DFT results

At the DFT-r2SCAN level, CaRu2O5 (calcium ruthenium oxide) (Pnma, No. 62) shows a D_calc of 6.22 g cm⁻³, an energy relative to the most stable decomposition products of 59 meV per atom and an E_coh of 5.30 eV atom⁻¹.
At the r²SCAN+rVV10 level, Lu2In3P5 (lutetium indium phosphide) (Cmc21, No. 36) shows a D_calc of 5.26 g cm⁻³, an energy relative to the most stable decomposition products of 277 meV per atom and an E_coh of 4.14 eV atom⁻¹.
According to DFT-r2SCAN, Rb2KZrSeIF4 (I4mm, No. 107) has a D_calc of 3.51 g cm⁻³, an energy relative to the most stable decomposition products of 65 meV per atom and an E_coh of 4.35 eV atom⁻¹.
At the DFT-r2SCAN level, GaB (gallium boride) (P-3, No. 147) shows a D_calc of 5.38 g cm⁻³, an energy relative to the most stable decomposition products of 309 meV per atom, an E_coh of 4.21 eV atom⁻¹ and a density of states at the Fermi level of 0.23 per eV per atom.